Simulation summary

Compound; Space group; System; Method; Remark; Result
LiBaGaF6; P-31c; +0.5% uniaxial strain along [0001]; GGA-PBE; -; "lattice parameter a 5.318 Å; unit-cell parameter c 11.24 Å; ρ_calc 3.958 g/cm³; average nearest-neighbor distance ⟨d_NN⟩ 2.027 Å; minimum first-shell distance around Ga 1.933 Å; maximum first-shell Ga–neighbour separation r_max 1.933 Å"
hexagonal lithium disulfide; P-62m; -; PBEsol+D3; doubtful: the gap is so narrow that the bands may be crossed or inverted; calculated E_g 0.03 eV